First-principles data

According to PET-OMat-S+D3(BJ) (machine-learned potential), SrCa<sub>2</sub>O<sub>3</sub> in P-3m1 has a B<sub>0</sub> of 102 GPa.

According to DFT-PBEsol, Lu<sub>2</sub>InSe in R-3m has a B<sub>0</sub> of 74 GPa.

At the DFT-PBEsol level, Na<sub>2</sub>CuPS<sub>4</sub> in I-4 shows a B<sub>0</sub> of 36 GPa.

At the DFT-PBEsol level, Ti<sub>3</sub>Mo<sub>2</sub>Cu in P4/mmm shows a B<sub>0</sub> of 164 GPa.

According to PET-OMat-S (machine-learned potential), V<sub>4</sub>GaSiN<sub>2</sub> in P-6m2 has a B<sub>0</sub> of 181 GPa.

At the rigid-ion Morse (force field) level, CaZrO3 in R3c shows a B<sub>0</sub> of 184 GPa. Experimentally, CaZrO3 (Pnma) has a bulk modulus of 154 GPa.

According to DFT-r2SCAN, BaEu<sub>4</sub>Na in P4/mmm has a B<sub>0</sub> of 12 GPa.

At the DFT-PBEsol level, Ca<sub>2</sub>PtNiGe<sub>2</sub> in P-4m2 shows a B<sub>0</sub> of 67 GPa.

At the PET-OMat-S (machine-learned potential) level, RbMgAsBrCl<sub>5</sub> in P1 shows a B<sub>0</sub> of 15 GPa.

According to DFT-PBEsol, LaTiAu<sub>2</sub>Ga in I-4m2 has a B<sub>0</sub> of 108 GPa.

At the DFT-PBEsol level, CoPd3Si8 in Cmmm shows a B<sub>0</sub> of 150 GPa.

At the Stillinger-Weber (force field) level, CdHgZn<sub>2</sub>Se<sub>4</sub> in P-42m shows a B<sub>0</sub> of 59 GPa.

At the DFT-r2SCAN level, cubic TiS2 in Fd-3m shows a B<sub>0</sub> of 54 GPa. In experiments on TiS2 (P-3m1), the bulk modulus is 45.9 GPa.

According to PET-OMat-S (machine-learned potential), Cu<sub>3</sub>In<sub>2</sub>GaO<sub>6</sub> in C2/m has a B<sub>0</sub> of 127 GPa.

At the PET-OMAD-S+D3(BJ) (machine-learned potential) level, HgGaAlTeSe3 in P1 shows a B<sub>0</sub> of 39 GPa.

According to DFT-PBEsol, NaBa<sub>2</sub>SbO in P4/mmm has a B<sub>0</sub> of 44 GPa.

According to PET-OMat-S+D3(BJ) (machine-learned potential), BaSrAl<sub>4</sub>S<sub>4</sub>Se<sub>4</sub> in C222 has a B<sub>0</sub> of 36 GPa.

At the SevenNet-l3i5+D3(BJ) (machine-learned potential) level, KGeF<sub>3</sub> in P2<sub>1</sub>/m shows a B<sub>0</sub> of 16 GPa.

At the SevenNet-0 (machine-learned potential) level, Ti<sub>3</sub>MoC<sub>4</sub> in R-3m shows a B<sub>0</sub> of 277 GPa.

According to MACE-MPA-0+D3(BJ) (machine-learned potential), triclinic Li2Tl2STeSe2 in P1, no. 1 has a B<sub>0</sub> of 32 GPa.

At the DFT-PBEsol level, Sr<sub>4</sub>Cd<sub>3</sub>AgIn<sub>4</sub> in Pm shows a B<sub>0</sub> of 42 GPa.

At the DFT-PBEsol level, Sr<sub>3</sub>In in P4/mmm shows a B<sub>0</sub> of 18 GPa.

According to PET-OMAD-S (machine-learned potential), Y<sub>3</sub>ScP<sub>4</sub> in Pm-3m has a B<sub>0</sub> of 93 GPa.

At the MACE-MPA-0 (machine-learned potential) level, FeRuRhGe in F-43m shows a B<sub>0</sub> of 239 GPa.

At the rVV10 level, Pt<sub>3</sub>TeSe<sub>5</sub> in R3 shows a B<sub>0</sub> of 53 GPa.

According to DFT-PBEsol, ZrVCr<sub>4</sub> in F-43m has a B<sub>0</sub> of 217 GPa.

According to PET-OMAD-S (machine-learned potential), BaAuZn2 in R3m has a B<sub>0</sub> of 48 GPa.

At the DFT-PBEsol level, Cd<sub>2</sub>GeTe<sub>4</sub> in I-4 shows a B<sub>0</sub> of 31 GPa.

According to SevenNet-l3i5 (machine-learned potential), ZrTi5AgIn in Pmm2 has a B<sub>0</sub> of 109 GPa.

According to DFT-HSE06, CuAlBi in P63mc has a B<sub>0</sub> of 60 GPa.

According to DFT-PBEsol, NaLi<sub>3</sub>Br<sub>4</sub> in Pm-3m has a B<sub>0</sub> of 27 GPa.

At the DFT-PBEsol level, RbBiSe2 in R-3m shows a B<sub>0</sub> of 35 GPa.